According to TM, a neutral W-on-Te antisite defect (site 3 of 4) in Nb2WSe2Te4 in P3m1, No. 156 (36-site supercell) has an electronic DOS in a window of about ±0.4 eV centered on the Fermi energy of 0.496 states/eV per atom.